First-principles data

## monoclinic ZrO$_2$, substitutional silicon impurity at the zirconium site paired with a substitutional strontium impurity at the zirconium site (Si$_\text{Zr}$–Sr$_\text{Zr}$)
HSE06 hybrid DFT results
remark: the host may rearrange around Si_Zr–Sr_Zr(0); the host may rearrange around Sr_Zr(+2)
E$_b$ (positive means attraction) for Fermi level at the host's own trapped hole's level: 0.56 eV

## HfZrO$_4$ (hafnium zirconium oxide) (Pc), substitutional magnesium impurity at the hafnium site paired with a substitutional silicon impurity at the hafnium site (Mg$_\text{Hf}$–Si$_\text{Hf}$), ordered alloy
PBE0 results
remark: the host may rearrange around Mg_Hf–Si_Hf(0)
E$_b$ (positive means attraction) for (Mg$_\text{Hf}$-Si$_\text{Hf}$)$^{×}$ formed from Mg$_\text{Hf}$′ + Si$_\text{Hf}^{•}$: 1.78 eV

## monoclinic HfO$_2$ (P2$_1$/c), substitutional nitrogen impurity at the oxygen site paired with a substitutional titanium impurity at the hafnium site (N$_\text{O}$–Ti$_\text{Hf}$)
r2SCAN meta-GGA results
E$_b$ (positive means attraction) for (N$_\text{O}$-Ti$_\text{Hf}$)$^{••}$ formed from N$_\text{O}^{••}$ + Ti$_\text{Hf}^{×}$: 0.72 eV
E$_b$ (positive means attraction) for (N$_\text{O}$-Ti$_\text{Hf}$)′ formed from N$_\text{O}$′ + Ti$_\text{Hf}^{×}$: 0.18 eV
E$_b$ (positive means attraction) for (N$_\text{O}$-Ti$_\text{Hf}$)′′ formed from N$_\text{O}$′ + Ti$_\text{Hf}$′: -0.31 eV
E$_b$ (positive means attraction) for (N$_\text{O}$-Ti$_\text{Hf}$)′′′ formed from N$_\text{O}$′ + Ti$_\text{Hf}$′′: -0.58 eV

## sapphire (Al$_2$O$_3$), substitutional lanthanum impurity at the aluminum site paired with a substitutional silicon impurity at the aluminum site (La$_\text{Al}$–Si$_\text{Al}$)
HSE06 hybrid DFT results
remark: some electrons of La_Al–Si_Al(-3) may be the host's own; some electrons of Si_Al(-3) may be the host's own
E$_b$ (positive means attraction) for (La$_\text{Al}$-Si$_\text{Al}$)′′′ formed from La$_\text{Al}^{×}$ + Si$_\text{Al}$′′′: 1.15 eV